Calculated properties

At the HSE06 level, trigonal GaBiTeO6 [P-31c, #163] shows a net magnetic moment μ of 0.00 Bohr magnetons per atom.

At the vdW-DF-cx level, SbSiTe3 [R-3] shows a net magnetic moment μ of 0.00 Bohr magnetons per atom.

According to r2SCANh, monoclinic W2K2O7 [P21/c, #14] has a net magnetic moment μ of 0.00 Bohr magnetons per atom.

At the r2SCANh level, cubic CdO2 [Pa-3, #205] shows a net magnetic moment μ of 0.00 Bohr magnetons per atom.

According to HSE06, orthorhombic Ag2SrGeS4 [I222, #23] has a net magnetic moment μ of 0.00 Bohr magnetons per atom.

At the rev-vdW-DF2 level, monoclinic WCl4 [C2/m, #12] shows a net magnetic moment μ of 0.00 Bohr magnetons per atom.

According to r²SCAN, orthorhombic GaMg2PN4 [Pmn21, #31] has a net magnetic moment μ of 0.00 Bohr magnetons per atom.

At the r²SCAN level, rhombohedral PtMgO3 [R-3, #148] shows a net magnetic moment μ of 0.00 Bohr magnetons per atom.

At the HSE06 level, orthorhombic Zn2SrO3 [Cmc21, #36] shows a net magnetic moment μ of 0.00 Bohr magnetons per atom.

According to r2SCAN+rVV10, tetragonal SnAl4Sb2Te [I-42m, #121] has a net magnetic moment μ of 0.00 Bohr magnetons per atom.

According to r2SCAN+U, monoclinic MnNaKO2 [C2/c, #15] has a net magnetic moment μ of 0.00 Bohr magnetons per atom.

According to r2SCANh, FeSi-type RuSi has a net magnetic moment μ of 0.00 Bohr magnetons per atom.

At the HSE06+D3 level, orthorhombic CuAsSe2 [Pnma, #62] shows a net magnetic moment μ of 0.00 Bohr magnetons per atom.

At the PBEsol level, Sc4ZnS2 [Cmcm] shows a net magnetic moment μ of 0.00 Bohr magnetons per atom.

According to r²SCAN, monoclinic Cd3RhLa [P21/m, #11] has a net magnetic moment μ of 0.00 Bohr magnetons per atom.

At the r²SCAN level, monoclinic Dy3TlTe2 [C2/m, #12] (remark: 4f moments left out) shows a net magnetic moment μ of 0.00 Bohr magnetons per atom.